Formula & Symmetry & Functional & Density of states at the Fermi level [per eV per atom] \\
\hline
Pt13B2 & P-1 & DFT-r2SCAN & 0.57 \\
Sc3ZrC2Sb2 & P3m1 & DFT-r2SCAN & 0.52 \\
BaPt4Zn9 & I4/mcm & DFT-r2SCAN & 0.41 \\
Ti3P-type Nb3Si & P42/n & DFT-r2SCAN & 0.60 \\